Calculated properties

| compound | space group | system | functional | remark | result |
|---|---|---|---|---|---|
| Na2PtH6 | Fm-3m | Nd_Na defect | hybrid DFT (HSE06) | 4f levels left out | double donor level (+2/+1) above Ev 3.46 eV; double donor level (+2/+1) below Ec 1.14 eV; donor level (+1/0) above Ev 4.24 eV; donor level (+1/0) below Ec 0.37 eV |
| YAlSi2 (10-11) | P-3m1 | top layer Si, then Al | DFT (r2SCAN) | - | work function φ 3.90 eV |
| Ho2Si4CN6 | P21/c | N_Si defect, site 4e at 0.5 0.52 0.25 | r2SCAN with HSE06 band edges | further charges may be stable | number of singly occupied orbitals in the +1 charge state 0.00; number of singly occupied orbitals in the 0 charge state 1; number of singly occupied orbitals in the -1 charge state 0.00 |
| ScPdSi (101) | Pnma | top layer ScSi, then Sc | DFT (r2SCAN) | - | work function φ 3.45 eV |
| InGaZnO4 | P2/m | V_Zn–V_O complex, an ordered alloy | hybrid DFT (HSE06) | at or just beyond a band edge in HSE06 | transition level (0/-2) above Ev 3.18 eV; transition level (0/-2) below Ec -0.19 eV |
| CsCd4As3 (101) | P4/mmm | top layer a half layer of Cs, then Cd, from the bulk band edges | r2SCAN+rVV10 | - | ionisation energy 3.56 eV |
| Sr2YAg5S6 | C2/m | - | r2SCAN with HSE06 band edges | - | EC − EF at the n-type dopability limit 1.07 eV |
| K3SmAs2S8 | C2/c | (11-1) surface, ending in K over half a plane of K and 3 S, from the bulk band edges | hybrid DFT (HSE06) | 4f levels left out | EA 2.12 eV |
| SrZnO2 | Pnma | N on O's site, site 4c at 0.26 0.25 0.46 | r2SCAN with HSE06 band edges | - | 0–0 transition energy for hole capture starting from charge state -1 2.12 eV; dFC (hole capture, initial charge state -1) 0.75 eV; mean phonon energy ħω for hole capture at q = -1 46 meV; Huang–Rhys factor (lower bound) for hole capture in the -1 charge state 16.4; classical nonradiative hole-trapping barrier (defect charge -1 before capture) 0.62 eV; emission peak energy for radiative hole capture in charge state -1 1.36 eV |
| Sc2GeS | R-3m | (10-11) surface, ending in half a plane of S over Sc | DFT (r2SCAN) | - | work function φ 4.36 eV |
| D0a NbPt3 (010) | - | top layer a half layer of Pt, then NbPt | DFT (r2SCAN) | - | work function φ 4.84 eV |
| ZrP2O7 | Pnnm | Li_i defect | r2SCAN with HSE06 band edges | further charges may be stable; The perfect crystal gains by a distortion that a defect or a carrier set off in another calculation, so it is probably unstable at 0 K, and these numbers are for the undistorted form | number of singly occupied orbitals in the +1 charge state 0.00; number of singly occupied orbitals in the 0 charge state 1 |
| GdTe2 | P4/nmm | - | r2SCAN+rVV10 | - | volume per atom 29.3 Å3/atom |
| BaGa2O4 (10-10) | P6322 | top layer Ba2O2, then Ga2O3, from the bulk band edges | DFT (r2SCAN) | - | EA 1.73 eV |
| Co3Sb4O6F6 (10-11) | R3 | top layer F (out of OF), then F and, on the other side, top layer Sb, then O (out of OF) and OF | r2SCAN+U | - | average surface formation energy 0.59 J/m²; directionally averaged mean tensile surface stress f 0.4 N/m |
| ZnTe (10-10) | P6422 | top layer a half layer of Zn2Te2, then ZnTe | r2SCAN+rVV10 | - | mean in-plane tensile surface stress 0.3 N/m |
| monoclinic ZrO2 | P21/c | Al on Zr's site next to Y on Zr's site | DFT (r2SCAN) | - | lowest energy found relative to the nearest-neighbour configuration for defects 4.56 Å apart in charge state -2 0.21 eV |
| Sb8Te3 (01-15) | R-3m | top layer Sb, then Te | r2SCAN+rVV10 | - | specific surface energy 0.46 J/m² |
| CsCl-type YCd | - | Cd_Y–Y_Cd double antisite, charge: 0 | DFT (r2SCAN) | - | ΔE for site exchange of a nearby atom pair 1.91 eV |
| RhAsO4 (101) | I41md | top layer As, then O, from the bulk band edges | DFT (r2SCAN) | - | EA 4.93 eV |
| orthorhombic KCaF3 | Pnma | La_Ca defect | hybrid DFT (HSE06) | - | donor level (+1/0) above Ev 8.27 eV; donor level (+1/0) below Ec 0.69 eV; acceptor level (0/-1) above Ev 8.86 eV; acceptor level (0/-1) below Ec 0.11 eV |
| WSe2 | P63/mmc | diffusion of interstitial He, bulk 2H, neutral | hybrid DFT (HSE06) | - | Em in the (0 0 1) plane 0.83 eV |
| ZrW4O12 | I4/mmm | - | r2SCAN+U | - | volume per atom 12.7 Å3/atom |
| YB3O6 | Ibam | F_O defect, site 8j at 0.07 0.16 0 | r2SCAN with HSE06 band edges | - | transition level (+1/-1) above Ev 4.57 eV; transition level (+1/-1) below Ec 2.36 eV |